Calculated properties

## cubic Ag$_2$O in Pn-3m
r²SCAN+D3(BJ) results
elastic constant C11: 87.70 GPa
elastic constant C12: 87.67 GPa
elastic constant C44: -2.39 GPa

## B$_2$NAs in P-6m2
rev-vdW-DF2 results
remark: doubtful: the cell is unstable against strain in DFT
elastic constant C11: 222.7 GPa
elastic constant C12: 372.2 GPa
elastic constant C13: 2.03 GPa
elastic constant C33: 31.30 GPa
elastic constant C44: 9.63 GPa

## Zr5VC4 in P-3m1
PET-OMat-S (machine-learned potential) results
elastic constant C11: 308.9 GPa
elastic constant C12: 77.99 GPa
elastic constant C13: 46.30 GPa
elastic constant C33: 285.1 GPa
elastic constant C44: -48.99 GPa

## AgTaAs$_2$ in R-3m
PET-OMAD-S (machine-learned potential) results
elastic constant C11: 96.65 GPa
elastic constant C12: 63.89 GPa
elastic constant C13: 90.74 GPa
elastic constant C33: 165.5 GPa
elastic constant C44: 2.13 GPa

## HfO2 in P42/nmc
PBEsol results
elastic constant C11: 402.4 GPa
elastic constant C12: 244.9 GPa
elastic constant C13: 70.79 GPa
elastic constant C33: 341.4 GPa
elastic constant C44: 30.21 GPa

## AuSbTe$_2$ in R-3m
MACE-MPA-0 (machine-learned potential) results
elastic constant C11: 65.11 GPa
elastic constant C12: 46.06 GPa
elastic constant C13: 40.97 GPa
elastic constant C33: 76.61 GPa
elastic constant C44: 4.72 GPa

## MgAgCdSn in F-43m
PET-OMAD-S (machine-learned potential) results
elastic constant C11: 44.10 GPa
elastic constant C12: 69.18 GPa
elastic constant C44: 3.86 GPa

## BaZrS3 in P63/mmc
MACE-MPA-0 (machine-learned potential) results
elastic constant C11: 66.63 GPa
elastic constant C12: 29.12 GPa
elastic constant C13: 18.70 GPa
elastic constant C33: 112.3 GPa
elastic constant C44: -13.62 GPa